ordered In0.5Ga0.5Sb (Cm)
functional: PET-MAD-S 1.6 (machine-learned potential)
volume: 32 A^3/atom